Simulation summary

Compound & Symmetry & Functional & ΔE$_{f}$ [eV atom⁻¹] & experiment \\
\hline
Ni$_{4}$Bi$_{3}$LaO$_{12}$ & P1, no. 1 & r2SCAN+U & -1.50 & - \\
Au$_{3}$MgCa$_{3}$ & Cmcm, no. 63 & r2SCAN & -0.74 & - \\
AlZnNi$_{3}$Ca & P2/m, no. 10 & r2SCAN & -0.34 & - \\
Nb$_{2}$SrAs$_{2}$ & I4/mmm, no. 139 & r2SCAN & -0.86 & - \\
Cu$_{2}$YTlF$_{8}$ & I422, no. 97 & r2SCAN & -2.71 & - \\
In$_{2}$Au$_{9}$La & R$\bar{3}$m, no. 166 & r2SCAN & -0.28 & - \\
GaNbTi$_{3}$ & P2$_{1}$/m, no. 11 & r2SCAN & -0.22 & - \\
ZnRuMnV & F$\bar{4}$3m, no. 216 & r2SCAN & -0.23 & - \\
Rb2YBiTe4 & P2/m & r2SCAN+rVV10 & -1.19 & - \\
Pt$_{2}$Ru & Immm, no. 71 & r2SCAN & 0.02 & - \\
Mn$_{2}$K$_{3}$S$_{4}$ & C2/c, no. 15 & r2SCAN+rVV10 & -1.26 & - \\
Sr2ScAg3Sb4 & P-4m2 & r2SCAN+rVV10 & -0.61 & - \\
Y4CuZn & P4/mmm & r2SCAN & -0.17 & - \\
InLa$_{2}$TlO$_{6}$ & P2$_{1}$/c, no. 14 & r2SCAN & -2.51 & - \\
V$_{7}$Se$_{12}$ & C2/m, no. 12 & r2SCAN+rVV10 & -0.88 & - \\
In$_{8}$La & I4/mmm, no. 139 & r2SCAN & -0.21 & - \\
RuVNbTa & P4mm, no. 99 & r2SCAN & -0.30 & - \\
MgRuCuGa & Pmmm & r2SCAN & -0.22 & - \\
PuUCl$_{6}$ & R$\bar{3}$, no. 148 & r2SCAN+U & -2.30 & - \\
Sn$_{4}$Pd$_{3}$Ir & Pm, no. 6 & r2SCAN & -0.45 & - \\
ErLiRbCl$_{5}$ & C2/c, no. 15 & r2SCAN+rVV10 & -2.47 & - \\
Au$_{2}$Ba$_{5}$N$_{2}$ & C2/m, no. 12 & r2SCAN+rVV10 & -0.65 & - \\
C$_{8}$H$_{10}$N$_{4}$O$_{2}$ & P2$_{1}$/c, no. 14 & r2SCAN+rVV10 & -0.14 & - \\
PtCs$_{2}$Cl$_{4}$F$_{2}$ & I4/mmm, no. 139 & r2SCAN+rVV10 & -1.84 & - \\
Sr2Pd3Bi5 & Cmc21 & r2SCAN+rVV10 & -0.56 & - \\
CoAs$_{2}$ & Pbca, no. 61 & r2SCAN & -0.24 & CoAs2 (marcasite, Pnnm): formation enthalpy -22 kcal/mol (298 K) \\
Cs3SrHg2F9 & P-3m1 & r2SCAN & -2.69 & - \\
Am2O2I & C2/m & r2SCAN & -2.76 & - \\
Al$_{2}$Ba$_{2}$KF$_{11}$ & I4/mmm, no. 139 & r2SCAN & -3.94 & - \\
SrLa2Co3O9 & C2/c & r2SCAN+U & -2.33 & - \\
PtPd$_{9}$Y$_{2}$ & P4/mmm, no. 123 & r2SCAN & -0.58 & - \\
Ru$_{5}$Sc$_{6}$As & Immm, no. 71 & r2SCAN & -0.70 & - \\